DFT results

A nearest-neighbor H_i–Al_Si pair in 4H-SiC (P63mc, hexagonal) (4H polytype, charge -1, spin 1/2, on the quasi-cubic site of Si, about Cs symmetry, nucleus: Si with 4 C at 1.88 to 1.89 Å, 3.98 Å from the atom with the most spin) was studied in DD-PBE0 on HSE06 geometries (remark: this charge is never the stable one), where its Voronoi atomic spin population ρ equals 0.016 electrons. the Σ7 (321)[-111] symmetric tilt grain boundary in CsCl-type RhAl was studied in LAK + Landauer transport (remark: the same calculation in r2SCAN missed its lab check on pure metals' clean boundaries), where its RA product equals 3.33 fΩ m², its R̄ equals 57.8 % and its Landauer conductance divided by cross-sectional area equals 0.1733 ×10¹⁵ S/m². the gas-phase dissociative electron attachment e⁻ + iPr-fmd → (CH3)2CHNCH + NiPr⁻ (parent molecule: the neutral radical of the N,N'-diisopropylformamidinato ligand) was studied in PBE0-D3(BJ)//ωB97X-D3(BJ) (remark: not checked against measurements), where its thermochemical threshold at 0 K equals 3.44 eV. Within HSE06 on r²SCAN+rVV10 geometries, Sc in place of Al paired with O in place of N at the 180° domain wall on (21-30) in wurtzite AlN (an IDB* with a kink every 2½ cells, whose step moves those kinks, charge +1, defect at (0.333, 0.667, 0) and (0.333, 0.667, -0.5) of the non-polar parent's cell, one defect per 82 Å² of wall) (remark: not checked against measurements; uncorrected for its images' field, which can attract the wall) is found to have a domain-wall step barrier through the defect, easier direction of 0.612 eV, a barrier to the wall stepping through the defect in the less favorable direction of 0.776 eV, a highest overall energy barrier for domain-wall motion past the defect in the easier direction of 1.235 eV and an Ea for domain-wall motion past the defect (overall, hard direction) of 1.400 eV. A nearest-neighbor B_Si–Au_Si pair in diamond cubic Si (charge 0, Cs but nearly C3v symmetry, local vibrational mode: the 2nd highest of 2) was studied in PBEsol at r²SCAN's lattice (remark: the ground state's spin is unsure; another spin is lower in r2SCAN), where its vibrational wavenumber in the harmonic approximation using a cell with 64 sites and a single k point equals 632 1/cm. InGaZnO4:Be (R3m, 25% substitution on the Zn site, [Be] = 3.1×10²¹ cm⁻³) (crystal with Ga and Zn in separate layers, periodic array of neutral dopants, at the undoped r2SCAN lattice, no spin-orbit coupling) was studied in LAK on r²SCAN geometries (remark: the same calculation in HSE06 missed its lab check), where its computed change in the gap between the host-like VBM and CBM on doping equals 0.210 eV. Ca-doped antipolar orthorhombic Pbca HfO2 with 3.12% Ca on the cation sites and 1.56% charge-compensating O vacancies on the O sites (clamped to the polar phase's (111) plane at 0% biaxial strain, in its own lowest orientation, one quasi-random Hf31CaO63 cell) was studied in DFT-LDA (remark: not checked against measurements), where its pseudocubic short-axis length equals 4.965 Å, its intermediate edge length of the pseudocubic cell equals 5.021 Å and its pseudocubic long-axis length equals 5.188 Å. N2H4* → NH2NH* + H* on ethylbenzene-precovered Mo(110) (1.1 molecules/nm²) (1.75 nm² cell, PhEt: ethylbenzene) was studied in optB88-vdW//rev-vdW-DF2 (remark: the same calculation in rev-vdW-DF2 missed its lab check on clean surfaces' barriers; any barrier to entering the layer is left out), where its TS energy vs. gas-phase reactant equals -0.98 eV. Within RPBE on rescaled r²SCAN geometries, a substrate-free layer, 0.95 nm thick, parallel to the (11-20) plane of Ru (P63/mmc, hexagonal) (7 atomic layers) (remark: this method missed its lab check on elements' work functions) is found to have an electron work function of 4.25 eV. Within scalar-relativistic r²SCAN, an isolated neutral Rh–Tl atom pair (lowest electronic state found, classical scattering by the repulsive part of the potential, Rh striking Tl at rest, by laboratory energy) (remark: not checked against measurements) is found to have a Sn(E = 150 eV) of 377 eV Å², a Sn(E = 451 eV) of 739 eV Å², a Sn(E = 1504 eV) of 1420 eV Å² and a Sn(E = 4511 eV) of 2400 eV Å². The Va_Zn defect in Ga1 In1 O4 Zn1 (P2/m, monoclinic) (with its cations ordered, net spin 1 μB at charge +1 and 0 μB at charge 0) was studied in HISS (remark: one charge is never the lowest (negative U)), where its configuration coordinate displacement ΔQ for the +1/0 transition equals 3.23 amu^½ Å and its largest shift in atomic position between the relaxed +1 and 0 charge states equals 0.26 Å. the gas-phase dissociative electron attachment e⁻ + Rh(O)H → RhH⁻ + O was studied in B2GP-PLYP-D3(BJ)//ωB97X-D3(BJ) (remark: not checked against measurements; spin-contaminated), where its thermochemical threshold at 0 K equals 3.36 eV. the aqueous half-reaction [Fe(C6H5O7)(H2O)3] + e⁻ ⇌ [Fe(C6H5O7)(H2O)3]⁻ (ligand, in any protonation state: citrate) was studied in PBE0-D3(BJ)/SMD//B3LYP-D4 with no outer waters and a literature proton hydration energy (remark: the same calculation in ωB97M-V/SMD missed its lab check; the method's mean absolute error on like measurements is 0.38 V), where its standard reduction potential vs. SHE equals 0.41 V. The reaction O-H* + Ru(dmpd)2 → O-Ru(dmpd)* + Hdmpd (Ru(dmpd)2 = bis(2,4-dimethylpentadienyl)ruthenium) on β-Si3N4(0001) with 6.0 OH and 6.0 NH per nm² (1.50 nm² cell, gas at 10 Pa) was studied in transition-state theory on HSE06-D3(BJ)//r²SCAN+rVV10 (remark: r2SCAN+rVV10 missed its lab check on sticking probabilities; a lower path may exist; the saddle may be that of another motion; the slab has a lower form), where its log10(net TOF / s⁻¹) at 150 °C, without competing reactions equals -4.5, its log10(net TOF / s⁻¹) at 250 °C, without competing reactions equals -3.8, its log10(net TOF / s⁻¹) at 350 °C, without competing reactions equals -3.4 and its log10(net TOF / s⁻¹) at 450 °C, without competing reactions equals -3.0. A surface Hf atom (bonded to 6 O, and to S of the adsorbate; 1.8 Å below the adsorbate-free surface's top heavy atom) beside intact adsorbed BuSH on hydroxyl-covered monoclinic HfO2(-111) with OH densities of 2.3 nm⁻² (terminal) and 2.3 nm⁻² (bridging) (coverage 0.76 per nm²) was studied in r²SCAN ΔSCF on r²SCAN+rVV10 geometries (remark: its lab check passed, but had no case like this; its calibration, in a metal, may not carry over; less sure for a transition metal in a compound), where its Hf 4f7/2 core-level binding energy (CLBE, from the surface's pre-adsorption vacuum level, aligned to one measured peak) equals 21.40 eV. Within binary-encounter-Bethe (BEB) theory on Hartree-Fock orbitals with an ωB97M-V threshold, gaseous ZnH(OSiMe3) (name: hydrido(trimethylsiloxo)zinc) (remark: not checked against measurements) is found to have an ionization rate constant Kiz for Maxwellian electrons at Te = 2 eV of 3.5e-16 m³/s, an ionization rate constant Kiz for Maxwellian electrons at Te = 3 eV of 3e-15 m³/s, an ionization rate constant Kiz for Maxwellian electrons at Te = 5 eV of 2e-14 m³/s and an ionization rate constant Kiz for Maxwellian electrons at Te = 10 eV of 1.1e-13 m³/s.